DFT results

rev-vdW-DF2 gives Se<sub>Sb</sub><sup>0</sup> (site 3 of 3) in In1 Sb3 Se1 Te5 in R3m (40-atom cell) (remark: doubtful) a density of states N(E) averaged over approximately E<sub>F</sub> ± 0.4 eV of 0.230 states/eV per atom. OFR2 gives Bi<sub>In</sub><sup>0</sup> in Bi1 In2 Te1 in R-3m (28-atom cell) (remark: doubtful) a density of states N(E) averaged over approximately E<sub>F</sub> ± 0.4 eV of 0.408 states/eV per atom. BEEF-vdW predicts that V<sub>Ca</sub><sup>0</sup> in Ca1 Cu1 O2 in Cmmm (32-atom cell) has a density of states N(E) averaged over approximately E<sub>F</sub> ± 0.4 eV of 0.622 states/eV per atom. BEEF-vdW gives Ge2 La1 Mg1 Ru2 in P4mm a density of states N(E) averaged over approximately E<sub>F</sub> ± 0.4 eV of 0.438 states/eV per atom. TM gives Au<sub>Pd</sub> in Pd1 Sb1 Sr1 in P6<sub>3</sub>/mmc (1 in 12) a density of states N(E) averaged over approximately E<sub>F</sub> ± 0.4 eV of 0.563 states/eV per atom. PBEsol gives a neutral Ni-on-Y antisite in MgYNi4 in F-43m (24-atom cell) a density of states N(E) averaged over approximately E<sub>F</sub> ± 0.4 eV of 1.014 states/eV per atom. r²SCAN gives Se<sub>Br</sub> in Br6 Cs2 Mo1 in Fm-3m (1 in 24) (remark: doubtful: the cells may differ in a second way, such as a distortion that only some of them made, so their differences needn't come from the stated change) a density of states N(E) averaged over approximately E<sub>F</sub> ± 0.4 eV of 0.257 states/eV per atom. LDA gives TiO in P-62m a density of states N(E) averaged over approximately E<sub>F</sub> ± 0.4 eV of 0.259 states/eV per atom. HSE06 gives Mg1 Sc3 Se8 Y3 in R-3m a density of states N(E) averaged over approximately E<sub>F</sub> ± 0.4 eV of 0.245 states/eV per atom. r²SCAN gives Ag<sub>Cu</sub> in copper germanide (Cu<sub>3</sub>Ge) in P6<sub>3</sub>/mmc (1 in 18) a density of states N(E) averaged over approximately E<sub>F</sub> ± 0.4 eV of 0.262 states/eV per atom. r2SCAN+SOC predicts that Al3 Cu1 Ge2 Zr3 in P-62m has a density of states N(E) averaged over approximately E<sub>F</sub> ± 0.4 eV of 0.331 states/eV per atom. LDA gives Ta4C2SeS3 in Pm a density of states N(E) averaged over approximately E<sub>F</sub> ± 0.4 eV of 0.252 states/eV per atom. rev-vdW-DF2 gives W substituting for Hf (14-fold site) in Hf6BGe2 in P31m (1 in 18) a density of states N(E) averaged over approximately E<sub>F</sub> ± 0.4 eV of 0.501 states/eV per atom. PBEsol gives Fe substituting for Rh (14-fold site) in Sc3RhPt3 in R-3 (1 in 4) a density of states N(E) averaged over approximately E<sub>F</sub> ± 0.4 eV of 0.641 states/eV per atom, a spin polarization around the Fermi energy of -13.84 %, a net spin magnetization integrated over the cell of 3.434 μB and a maximum site-projected spin moment of 3.105 μB. OFR2 predicts that Ga3 Ru1 Y1 in Pm-3m has a density of states N(E) averaged over approximately E<sub>F</sub> ± 0.4 eV of 0.423 states/eV per atom. BEEF-vdW predicts that Ag<sub>Zn</sub> in Ir2 Pd1 Sc4 Zn1 in R-3m (1 in 4) has a density of states N(E) averaged over approximately E<sub>F</sub> ± 0.4 eV of 0.596 states/eV per atom. r2SCAN+SOC gives Ce substituting for Ta in AlB2-type TaB2 in P6/mmm (25% Ce) a density of states N(E) averaged over approximately E<sub>F</sub> ± 0.4 eV of 0.382 states/eV per atom. BEEF-vdW predicts that Au<sub>Cu</sub> in Co4 Cu1 Zr1 in F-43m (1 in 4) has a density of states N(E) averaged over approximately E<sub>F</sub> ± 0.4 eV of 1.193 states/eV per atom, a spin polarization around the Fermi energy of -65.67 %, a net spin magnetization integrated over the cell of 18.9 μB and a maximum site-projected spin moment of 1.355 μB. HISS predicts that Sn<sub>Al</sub> (site 2 of 5) in Al5 Ni2 Pt2 Ru1 in P4mm (4% Sn) has a density of states N(E) averaged over approximately E<sub>F</sub> ± 0.4 eV of 0.233 states/eV per atom. r²SCAN gives a neutral O interstitial in SrNi4SbAs2 in P4/mmm (32-atom cell) a density of states N(E) averaged over approximately E<sub>F</sub> ± 0.4 eV of 0.675 states/eV per atom. r2SCAN+rVV10 predicts that a vanadium-on-Ti substitution (13-fold site) in Co1 Rh3 Ti4 in P4/mmm (1 in 16) has a density of states N(E) averaged over approximately E<sub>F</sub> ± 0.4 eV of 0.852 states/eV per atom, a spin polarization around the Fermi energy of 11.08 % and a maximum site-projected spin moment of 1.623 μB. r2SCAN+SOC gives Mo5 W4 in I4/mmm a density of states N(E) averaged over approximately E<sub>F</sub> ± 0.4 eV of 0.512 states/eV per atom. r2SCAN+SOC gives V<sub>Pd</sub><sup>0</sup> (next to 8 Pd and 4 Ta) in Bi1 Pd6 Ta1 in P4/mmm (32-atom cell) a density of states N(E) averaged over approximately E<sub>F</sub> ± 0.4 eV of 0.497 states/eV per atom. r2SCAN-L predicts that Hf<sub>Sn</sub><sup>0</sup> in Ag1 Hf5 Sn3 in P6<sub>3</sub>/mcm (36-atom cell) has a density of states N(E) averaged over approximately E<sub>F</sub> ± 0.4 eV of 0.707 states/eV per atom.